DFT results

LAK on r²SCAN geometries predicts that a Zn atom (neighbours O at 1.85 and 2.04 Å; nearest metal Ga at 2.76 Å; 2.39 Å from the defect) with the most spin in its sphere at an O vacancy holding one H (charge 0; as H on metal; the missing O was bonded to 2 Ga and 1 Zn; nearest metals Ga at 1.8 Å, Ga at 2.0 Å, Zn at 2.4 Å, Ga at 3.6 Å and Ga at 3.7 Å) in a-GaZnO (Ga:Zn = 1:1) (remark: not checked against measurements; a learned potential made the glass; the isotropic part lacks core polarization; this form is never the stable one in HSE06) has an isotropic ⁶⁷Zn hyperfine coupling constant of 688 MHz, a smallest-magnitude principal value of the ⁶⁷Zn hyperfine tensor of 676 MHz, a ⁶⁷Zn hyperfine tensor eigenvalue of second-largest magnitude of 677 MHz and a zinc-67 principal hyperfine parameter A of largest magnitude of 710 MHz.